First-principles data

| Compound | Space group | Functional | Remark | Result |
|---|---|---|---|---|
| BaMg3Sn2 | #12 | r2SCAN+SOC | The undoped crystal's own electrons and holes change the coefficient by 10 μV/K or more up to 10²¹ per cm³ at 300 K, up to 10²¹ at 600 K and up to 10²¹ at 900 K, and the second set's often at heavier doping and lower temperature too. Those values hang on the overlap, and on giving electrons and holes the same relaxation time. r2SCAN can close a real gap. HSE06 gives these bands no gap | intrinsic carrier density at 300 K 3.9e+20 cm^-3; intrinsic carrier density at 600 K 4.7e+20 cm^-3; intrinsic carrier density at 900 K 5.7e+20 cm^-3 |
| Ga4InSb5 | #160 | HSE06+SOC | - | intrinsic carrier density at 300 K 6.5e+15 cm^-3; intrinsic carrier density at 600 K 2.7e+17 cm^-3; intrinsic carrier density at 900 K 1.7e+18 cm^-3 |
| In2P4SnZn | #121 | HSE06+SOC | - | intrinsic carrier density at 900 K 2.6e+15 cm^-3 |
| As2Ba | #7 | r2SCAN+SOC | The undoped crystal's own electrons and holes change the coefficient by 10 μV/K or more up to 10¹⁹ per cm³ at 600 K and up to 10²⁰ at 900 K, and the second set's often at heavier doping and lower temperature too. Those values, of which some even have their sign reversed, hang on the gap, and on giving electrons and holes the same relaxation time. r2SCAN usually makes a gap too narrow. HSE06 gives these bands a gap of 0.82 eV | intrinsic carrier density at 300 K 1.9e+15 cm^-3; intrinsic carrier density at 600 K 1e+18 cm^-3; intrinsic carrier density at 900 K 1.1e+19 cm^-3 |
| NbPt2ScSn2 | #31 | r2SCAN+SOC | The undoped crystal's own electrons and holes change the coefficient by 10 μV/K or more up to 10¹⁸ per cm³ at 600 K and up to 10¹⁹ at 900 K, and the second set's often at heavier doping and lower temperature too. Those values, of which some even have their sign reversed, hang on the gap, and on giving electrons and holes the same relaxation time. HSE06 gives these bands a gap of 0.88 eV | intrinsic carrier density at 300 K 6.3e+14 cm^-3; intrinsic carrier density at 600 K 5.2e+17 cm^-3; intrinsic carrier density at 900 K 6.8e+18 cm^-3 |
| BaCuScTe3 | #63 | r2SCAN+SOC | The undoped crystal's own electrons and holes change the coefficient by 10 μV/K or more up to 10¹⁹ per cm³ at 600 K and up to 10¹⁹ at 900 K, and the second set's often at heavier doping and lower temperature too. Those values hang on the gap, and on giving electrons and holes the same relaxation time. r2SCAN usually makes a gap too narrow. HSE06 gives these bands a gap of 0.60 eV | intrinsic carrier density at 300 K 6.9e+16 cm^-3; intrinsic carrier density at 600 K 2.4e+18 cm^-3; intrinsic carrier density at 900 K 1.1e+19 cm^-3 |
| Al2Sn2Sr3 | #71 | r2SCAN+SOC | The undoped crystal's own electrons and holes change the coefficient by 10 μV/K or more up to 10²¹ per cm³ at 300 K, up to 10²¹ at 600 K and up to 10²¹ at 900 K, and the second set's often at heavier doping and lower temperature too. Those values, of which some even have their sign reversed, hang on the overlap, and on giving electrons and holes the same relaxation time. r2SCAN can close a real gap. HSE06 gives these bands no gap | intrinsic carrier density at 300 K 1.8e+21 cm^-3; intrinsic carrier density at 600 K 1.8e+21 cm^-3; intrinsic carrier density at 900 K 1.9e+21 cm^-3 |
| CuGaTeSe | I212121 | HSE06+SOC | - | intrinsic carrier density at 600 K 2.8e+14 cm^-3; intrinsic carrier density at 900 K 2.2e+16 cm^-3 |